Q: What does LDA give for TiAl3-type Pd3In ((110) in-plane biaxial strain of +2%)?
A: The DOS within ~0.2 eV of E_F is 0.480 states/eV per atom, the Fermi-surface average of v_F is 5.619 10⁵ m/s, the E_strain is 8.856 meV atom⁻¹ and the average in-plane normal stress (+ tensile, − compressive) is 4.635 GPa.

Task: estimate the PBEsol result for CdEr3N (space group Pm-3m, No. 221).
Answer: average volume per atom 21.6 Å³/atom

Q: What does MACE-MPA-0 (machine-learned potential) give for ordered Al0.25In0.5Ga0.25P0.25Sb0.75 (space group Pm, No. 6)?
A: The longitudinal sound velocity v_l (polycrystalline) is 3.876 km s⁻¹, the shear sound speed (polycrystalline) is 2.044 km s⁻¹ and the Debye temperature (elastic) is 217.4 K.

Task: estimate the HSE06 result for ordered InP0.25As0.75 (space group Pm, No. 6).
Answer: computed E_gap 0.65 eV